Calculated properties

Crystal & Symmetry & System & Method & Remark & Result \\
\hline
dissociation of adsorbed N$_{2}$O to adsorbed N$_{2}$ and O on Ir(111) with 3.1 preadsorbed acetylacetonate ligands per nm² & - & 1.61 nm² cell, acac: acetylacetonate & rev-vdW-DF2 & this method missed its lab check on clean surfaces' barriers; an adsorbed state may be short-lived; the layer has a lower arrangement that the search missed; the search may have missed a lower arrangement of the layer & activation barrier relative to the adsorbed reactant 0.03 eV \\
ScAl7N8 & Cm & Ca on Al's site, an ordered alloy, on the 2a site with 4 N neighbours at a mean 1.91 Å, in the growth that favours it most, with chemical potentials relative to the elements of -1.15 eV for Ca and -2.23 eV for Al & r2SCAN with HSE06 band edges & the host itself is unstable; the chemical potentials are unsure; not converged with the cell's size; not checked against measurements & formation energy E$_{f}$ of the defect with charge -1 for a Fermi level at the top of the valence band 4.00 eV; defect formation enthalpy with the Fermi energy at midgap 1.33 eV \\